Computed values

splitting of the Si–Cl bond in Si(SiH₃)₃–Cl (a cluster mimicking Si after halogen-based etching) by molecular water under aqueous conditions, 2 further explicit waters, in pure water, associative path by ωB97M-V/SMD//B3LYP-D4 (remark: this method missed its lab check; no saddle was found, so a constrained structure stands in for it) => electronic energy of the first transition state relative to the separated reactants (Si-O forms) -21.7 kJ/mol
HF₂⁻-mediated Ge–Si bond scission in the SiGe model cluster GeH₂F-SiH₃ in water, 3 further explicit waters, etchant at 1 mol/L, associative path by ωB97M-V/SMD//B3LYP-D4 (remark: this method missed its lab check; no saddle was found, so a constrained structure stands in for it) => electronic energy of the first transition state relative to the separated reactants (Ge-F forms and H transfer) -19.2 kJ/mol, electronic energy of the second transition state relative to the separated reactants (Ge-Si breaks) 105.0 kJ/mol